First-principles data

[DFT-r2SCAN] Ti2ReZn (P4/mmm, no. 123): Fermi-level density of states g(E_F) in the presence of SOC = 0.65 per eV per atom
[DFT-r2SCAN] SrPd6Bi4 (P-6m2): Fermi-level density of states g(E_F) in the presence of SOC = 0.49 per eV per atom
[DFT-r2SCAN] Ba2PdAuIn4 (Amm2): Fermi-level density of states g(E_F) in the presence of SOC = 0.51 per eV per atom
[DFT-r2SCAN] NbPtGe (P-62m, no. 189): Fermi-level density of states g(E_F) in the presence of SOC = 0.34 per eV per atom
[DFT-r2SCAN] Pa2NHSe2 (Ibam): Fermi-level density of states g(E_F) in the presence of SOC = 0.53 per eV per atom
[DFT-r2SCAN] Zr4PdPt3 (Pm, no. 6): Fermi-level density of states g(E_F) in the presence of SOC = 0.60 per eV per atom
[DFT-r2SCAN] ThRuSb2 (P4/nmm, no. 129): Fermi-level density of states g(E_F) in the presence of SOC = 0.45 per eV per atom
[DFT-r2SCAN] ScRhCuSn (F-43m, no. 216): Fermi-level density of states g(E_F) in the presence of SOC = 0.48 per eV per atom
[DFT-r2SCAN] Sc4HfRu (P4/mmm): Fermi-level density of states g(E_F) in the presence of SOC = 0.88 per eV per atom, atomization energy per atom with SOC = 4.90 eV/atom
[r²SCAN+rVV10] Bi3AuSe2 (P-3m1, no. 164): Fermi-level density of states g(E_F) in the presence of SOC = 0.52 per eV per atom
[DFT-r2SCAN] La4Ni2Hg3 (P2/m): Fermi-level density of states g(E_F) in the presence of SOC = 0.69 per eV per atom
[DFT-r2SCAN] CrFeIr2 (Pmm2, no. 25): Fermi-level density of states g(E_F) in the presence of SOC = 0.79 per eV per atom, atomization energy per atom with SOC = 5.41 eV/atom